* alpha-quartz silicon(IV) oxide (space group P3221), B(i) migration, path: the lowest for long-range travel along one line, charge +3: HSE06 (remark: not checked against measurements) diffusion energy barrier 0.90 eV
* hexagonal lanthanum sesquioxide (space group P-3m1), K(i) migration, path: the lowest for long-range travel within one plane, charge +1: r²SCAN (remark: not checked against measurements) diffusion energy barrier 1.31 eV, migration volume (positive if pressure raises the barrier) 22.9 Å3, slope of migration energy vs. tensile biaxial strain in the (001) plane 291 meV/%, lower limit over orientations of the slope of hopping barrier versus tensile strain, uniaxial loading along [100] 3 meV/%, maximum strain derivative of the migration barrier over orientations, uniaxial stress along [100] (tensile strain positive) 122 meV/%
* zinc-blende Si0.5Ge0.5, F(i) migration, an ordered alloy, path: the lowest for long-range travel, charge -1: PBEsol (remark: not checked against measurements) diffusion energy barrier 0.85 eV, migration volume (positive if pressure raises the barrier) 1.2 Å3, rate of change of the diffusion barrier with equibiaxial tensile strain in the (001) plane, lowest value over orientations -64 meV/%, rate of change of the diffusion barrier with equibiaxial tensile strain in the (001) plane, highest value over orientations 21 meV/%, lower limit over orientations of the slope of hopping barrier versus tensile strain, uniaxial loading along [110] -89 meV/%, maximum strain derivative of the migration barrier over orientations, uniaxial stress along [110] (tensile strain positive) 31 meV/%
* diffusion of the Ni self-interstitial along the metastable form of the coincidence interface of Si-terminated NiSi2(111) with N-terminated TiN(111), 7:12 surface unit cells, twist angle 10.9°, in-plane strain in TiN of -2.8% and -2.8%: r²SCAN (remark: this method missed its lab check; an idealized interface; the defect's lowest form includes an antisite, and might come apart; the clean interface may be only metastable) migration energy barrier in the [-101] direction 1.90 eV, migration energy barrier in the [1-21] direction 1.90 eV
* rhombohedral calcium disilicide (space group R-3m), substitutional Si on the Ca sublattice paired with a single Ca vacancy: r²SCAN (remark: this method missed its lab check on diffusion in compounds; a lower path may exist) activation energy for migration within the ab plane 0.85 eV, activation energy for diffusion in the basal plane (formation + migration), stoichiometric crystal at 300 °C 3.56 eV, Em (⊥ c) from the lowest metastable minimum on the path 0.82 eV
* Si adatom on the Si-terminated (021) surface of C49 HfSi2, unreconstructed: PBEsol (remark: the same calculation in r2SCAN missed its lab check on pure metals' adatoms; another, rearranged cut of this plane is lower; this ideal face wouldn't be stable in equilibrium) activation energy for migration along [100] 0.19 eV, migration barrier along [100] relative to the lowest metastable state on the path 0.09 eV
* wurtzite GaN (space group P63mc), In migration by the vacancy mechanism, path: the lowest for long-range travel within one plane, on Ga's site, paired with a vacancy of Ga, charge -3: HSE06 (remark: not checked against measurements) diffusion energy barrier 2.18 eV
* diffusion of the Si vacancy along the Σ3 (111)[1-10] symmetric tilt grain boundary in fluorite NiSi2: PBEsol (remark: not checked against measurements) migration energy barrier in the [1-10] direction 1.05 eV, migration energy barrier in the [11-2] direction 1.05 eV, minimum migration barrier over directions, relative to the bulk value -0.20 eV, migration barrier in the easiest direction minus the bulk's, plus the segregation energy 0.65 eV
* Si vacancy on the Si-terminated (111) surface of CsCl-type RuSi, unreconstructed, termination with the lowest surface energy: PBEsol (remark: the same calculation in r2SCAN missed its lab check on pure metals' adatoms; this ideal face wouldn't be stable in equilibrium) migration energy Em 0.69 eV, Ea of diffusion, formation energy included, stoichiometric crystal at 300 °C 2.33 eV
* c-elemental silicon, K(i) migration, path: the lowest for long-range travel, charge +1: PBEsol diffusion energy barrier 1.37 eV
* cubic gallium monophosphide, B(i) migration, path: the lowest for long-range travel, charge +1: HSE06 (remark: not checked against measurements) diffusion energy barrier 0.95 eV, migration volume (positive if pressure raises the barrier) -4.9 Å3, rate of change of the diffusion barrier with equibiaxial tensile strain in the (001) plane, lowest value over orientations 6 meV/%, rate of change of the diffusion barrier with equibiaxial tensile strain in the (001) plane, highest value over orientations 81 meV/%, lower limit over orientations of the slope of hopping barrier versus tensile strain, uniaxial loading along [110] 3 meV/%, maximum strain derivative of the migration barrier over orientations, uniaxial stress along [110] (tensile strain positive) 62 meV/%
* the Ni vacancy on Al/Ni-terminated CsCl-type NiAl(211), ideal cut: PBEsol (remark: the same calculation in r2SCAN missed its lab check on pure metals' adatoms) activation energy for migration along [01-1] 1.65 eV, Q∥ (E_f + Em) for diffusion parallel to [01-1], stoichiometric crystal at 300 °C 1.82 eV